At the PBEsol ΔSCF on r²SCAN+rVV10 geometries level, a surface Zn atom (bonded to 3 O, and to N of the adsorbate; 1.1 Å below the adsorbate-free surface's top heavy atom) beside the adsorbed product of the step O-In(NMe2)2* + H2O → O-In(NMe2)(OH)* + HNMe2 (earlier: In(NMe2)3 monomer binds at O-H and loses NMe2 as HNMe2) on (0001) face of wurtzite-structure ZnO after hydroxylation, carrying 5.6 OH bridges per nm² (θ = 0.92 nm⁻²) (remark: its lab check passed, but had no case like this; the slab has an unscreened polarization field; the slab's own field lowers the top's lines by roughly 0.2 eV against the substrate's; the product may have lower forms) shows a Zn 2p3/2 core-level shift with respect to the substrate line of 0.18 eV.